DFT results

r²SCAN+SOC run on orthorhombic SiSeS (Ima2, orthorhombic), positive charge carriers (holes) finished: (PF/τ)_max (300 K) = 12 ×10¹⁰ W/(m K² s), (PF/τ)_max (600 K) = 24 ×10¹⁰ W/(m K² s), (PF/τ)_max (900 K) = 31 ×10¹⁰ W/(m K² s)
HSE06+SOC run on chalcopyrite CdSnP2 (I-42d), electrons finished: peak τ-scaled power factor σS²/τ at 600 K under the constraint abs(S) ≥ 100 μV K⁻¹ = 3.2 ×10¹⁰ W/(m K² s), peak τ-scaled power factor σS²/τ at 900 K under the constraint abs(S) ≥ 100 μV K⁻¹ = 6.6 ×10¹⁰ W/(m K² s)
HSE06+SOC run on hexagonal AlAuS₂ (P6₃/mmc, hexagonal), positive charge carriers (holes) finished: (PF/τ)_max (300 K) = 22 ×10¹⁰ W/(m K² s), (PF/τ)_max (600 K) = 78 ×10¹⁰ W/(m K² s), (PF/τ)_max (900 K) = 120 ×10¹⁰ W/(m K² s)
HSE06+SOC run on tetragonal AgSrTeF (P4/nmm, tetragonal), electron carriers finished: (PF/τ)_max (300 K) = 2.0 ×10¹⁰ W/(m K² s), (PF/τ)_max (600 K) = 5.4 ×10¹⁰ W/(m K² s), (PF/τ)_max (900 K) = 9.5 ×10¹⁰ W/(m K² s)